Calculated properties

Crystal  Space group  Theory  Result
monoclinic copper germanium sulfide  -  a search for surface states (r²SCAN)  theoretical extension of empty surface states into the gap from the conduction band edge 0.00 eV; theoretical energy by which filled surface states extend into the bandgap 0.00 eV; theoretical portion of the bandgap spanned by surface states 0.00 eV
Ca$_{16}$ScAl$_{23}$O$_{52}$  I$\bar{4}$, tetragonal  HSE06  theoretical band gap 5.53 eV